First-principles data

According to r2SCAN meta-GGA, tetragonal GaAlTa₈Ge₂ (#89) (-1.2% biaxial strain in the (001) plane) has a N(E) within ~0.4 eV of EF of 0.531 states/eV per atom, an elastic strain energy of 5.972 meV atom⁻¹ and a half-trace of the in-plane stress tensor (compression negative) of -4.359 GPa.
At the HSE06 hybrid DFT level, orthorhombic RhMnCaAsP (#44) shows a N(E) within ~0.4 eV of EF of 0.302 states/eV per atom and a maximum phonon frequency at Γ (simulation cell) of 438.1 cm-1.
At the HSE06 hybrid DFT level, rhombohedral Ta₃NbTi₂N₆ (#146) (on the lattice of Ti2NbMo3N6) shows a N(E) within ~0.4 eV of EF of 0.276 states/eV per atom.
According to DFT (PBEsol), tetragonal AgNiTi₄ (#123) has a N(E) within ~0.4 eV of EF of 0.762 states/eV per atom and a maximum phonon frequency at Γ (simulation cell) of 315.1 cm-1.
At the HSE06 hybrid DFT level, HfZr2TiN2 (Amm2) shows a N(E) within ~0.4 eV of EF of 0.361 states/eV per atom.
At the rev-vdW-DF2 level, Ba2Sr2InGa3Al4 (I4mm) (+1.5% shear strain between [110] and [001]) shows a N(E) within ~0.4 eV of EF of 0.366 states/eV per atom.
At the v2-sregTM level, Sn4S2Se5Te (P3m1) shows a N(E) within ~0.4 eV of EF of 0.158 states/eV per atom.
At the DFT-LDA level, orthorhombic Ga₃Mo₃Nb₃TiSc₂ (#35) shows a N(E) within ~0.4 eV of EF of 0.658 states/eV per atom.
According to DFT-LDA, HfZr3C4 (Pm-3m) has a N(E) within ~0.4 eV of EF of 0.156 states/eV per atom.
According to vdW-DF3-opt2, SrZn2AlGe (Fmm2) has a N(E) within ~0.4 eV of EF of 0.245 states/eV per atom.
At the DFT-LDA level, LiMgLaPd2 (F222) shows a N(E) within ~0.4 eV of EF of 0.443 states/eV per atom.
According to HSE06 hybrid DFT, Ga4N3As (Cm) has a N(E) within ~0.4 eV of EF of 0.037 states/eV per atom.
According to r2SCAN meta-GGA, tetragonal Sn₈RhRu₃ (#89) (-1% biaxial strain in the (100) plane) has a N(E) within ~0.4 eV of EF of 0.528 states/eV per atom, an elastic strain energy of 3.164 meV atom⁻¹ and a half-trace of the in-plane stress tensor (compression negative) of -2.585 GPa.
According to r²SCAN+rVV10, orthorhombic VTa₂CN₂ (#40) has a N(E) within ~0.4 eV of EF of 0.278 states/eV per atom.
According to r2SCAN meta-GGA, orthorhombic Pd₂LaAs₂ (#69) has a N(E) within ~0.4 eV of EF of 0.328 states/eV per atom.
According to HSE06 hybrid DFT, orthorhombic AlCuIrHf (#44) has a N(E) within ~0.4 eV of EF of 0.489 states/eV per atom.
According to optPBE-vdW, tetragonal SnRh₂Nb (#139) has a N(E) within ~0.4 eV of EF of 0.692 states/eV per atom.
At the DFT-LDA level, orthorhombic AgPdSc (#42) shows a N(E) within ~0.4 eV of EF of 0.545 states/eV per atom.
According to r²SCAN+rVV10, tetragonal GaIn₅Rh₄Ru₂ (#107) has a N(E) within ~0.4 eV of EF of 0.371 states/eV per atom.
According to vdW-DF-cx, Mg2CaBN3 (P63/mmc) has a N(E) within ~0.4 eV of EF of 0.188 states/eV per atom.
According to HSE06 hybrid DFT, InSb-IV (#63) (+2.4% uniaxial strain along [001]) has a N(E) within ~0.4 eV of EF of 0.322 states/eV per atom.
At the HSE06 hybrid DFT level, monoclinic WMoNb₄C₂N₄ (#8) shows a N(E) within ~0.4 eV of EF of 0.112 states/eV per atom, a Hill-averaged shear modulus GH of 251.3 GPa, an aggregate Young's modulus Y (VRH) of 610.9 GPa, a maximum phonon frequency at Γ (simulation cell) of 678.9 cm-1, an energy of mixing ΔE_mix (reference states: Nb₂WCN₂ and Nb₂MoCN₂, both in space group Amm2) of -1.543 meV atom⁻¹ and a Poisson's ratio (Voigt–Reuss–Hill average) of 0.215.
According to HSE06 hybrid DFT, AgHgSc2Au4Si4 (Imm2) has a N(E) within ~0.4 eV of EF of 0.263 states/eV per atom and an energy of mixing ΔE_mix (reference states: HgScAu₂Si₂ and AgScAu₂Si₂, both in space group P6̄m2) of 12.01 meV atom⁻¹.
According to WC, tetragonal Au₂Pt₄CdMg₅ (#139) (at 5 GPa) has a N(E) within ~0.4 eV of EF of 0.247 states/eV per atom.
At the WC level, B2 ScRu (Pm-3m) shows a N(E) within ~0.4 eV of EF of 0.913 states/eV per atom.
According to HSE06 hybrid DFT, trigonal Zr₄S₂Se₅Te (#156) has a N(E) within ~0.4 eV of EF of 0.150 states/eV per atom.
According to DFT (PBEsol), monoclinic SnHgCu₂S₃Te (#8) has a N(E) within ~0.4 eV of EF of 0.145 states/eV per atom, a Hill-averaged shear modulus GH of 22.48 GPa, an aggregate Young's modulus Y (VRH) of 60.65 GPa, a maximum phonon frequency at Γ (simulation cell) of 318.2 cm-1, a Poisson's ratio (Voigt–Reuss–Hill average) of 0.349 and an isotropic aggregate VP of 3.983 km s⁻¹.
According to r²SCAN+SOC, tetragonal ZnLaSr₄ (#123) has a N(E) within ~0.4 eV of EF of 1.295 states/eV per atom.
At the r²SCAN+rVV10 level, Sc2SeS (R3m) shows a N(E) within ~0.4 eV of EF of 0.316 states/eV per atom.
At the MS0 level, Hg2AuCu (P4/mmm) shows a N(E) within ~0.4 eV of EF of 0.275 states/eV per atom.
At the r²SCAN+SOC level, monoclinic In₃Zn₂AlPt₃Ba₃ (#8) shows a N(E) within ~0.4 eV of EF of 0.509 states/eV per atom.
According to DFT-LDA, trigonal SbO (#164) has a N(E) within ~0.4 eV of EF of 0.242 states/eV per atom.